Computed values

Crystal  Case  Method  Remark  Infrared band strength per cell, summed over the two in-plane axes [km/mol]
clean Si(111)-2×2 with adatoms  band of the bend of SiH bonded to three Si (2 modes per cell) at the reacting site after the step AsH3(g) → AsH2* + H* (at an adatom and the nearest rest atom (bare Si and bare Si)), 1.5 nm² cell  PBEsol  not checked against measurements; the product may have lower forms; rough, from few k-points  590